{"formula": "hexagonal Cl3 Fe2 N3 Sc2", "sg": "P-6m2", "xc": "revPBE", "remark": "not the ground state", "magnetic moment per atom [Bohr magnetons per atom]": 0.7}
{"formula": "Li2CdSiSe4", "sg": "I-4", "xc": "PBE+D4", "Voigt–Reuss–Hill shear modulus [GPa]": 14.82, "polycrystalline Young's modulus (Hill) [GPa]": 39.33, "c11 [GPa]": 50.83, "c12 [GPa]": 27.23, "c13 [GPa]": 33.33}
{"formula": "trigonal Fe1 Ni2 O3", "sg": "P-3m1", "case": "+1.6% biaxial strain parallel to (10-10), zero out-of-plane strain", "xc": "GGA-PBEsol", "remark": "not the ground state", "mean distance to the closest neighbouring atom [Å]": 2.089, "shortest O–X distance (X in the first shell) [Å]": 2.072, "largest O–ligand distance in the first coordination shell [Å]": 2.136}
{"formula": "Ge6TeS2Se3", "sg": "Cm", "xc": "PET-OMAD-S (machine-learned potential)", "ΔEf [eV atom⁻¹]": -0.2}
{"formula": "tetragonal Al2 Mo1 Ti1", "sg": "P4/mmm", "xc": "BLYP", "density of states N(E) averaged over approximately EF ± 0.2 eV [states/eV per atom]": 0.796}
{"formula": "Cl6 Ir1 Ru1", "case": "2D sheet, uniaxial strain of -1% parallel to the shortest primitive vector", "xc": "PW91", "computed band gap [eV]": 0.0}
{"formula": "CdCl2-type CoCl2", "case": "under uniaxial strain of +1.6% in the [11-20] direction", "xc": "vdW-DF-C09", "largest on-site spin moment [μ_B]": 2.464, "elastic strain energy [meV per atom]": -0.099, "σ_uniaxial (tensile > 0) [GPa]": 0.074, "experiment": "unstrained CoCl2 (rhombohedral, R-3m): ordered moment = 3.1 μB (for Co, neutron diffraction)"}
{"formula": "InGaO3", "sg": "R-3", "case": "-2.4% uniaxial strain along [1-100]", "xc": "HSE", "computed lowest direct band-gap energy E_dir [eV]": 3.248, "experiment": "unstrained InGaO3 (β-Ga2O3 type, C2/m): band gap = 3.3 eV (approximate)"}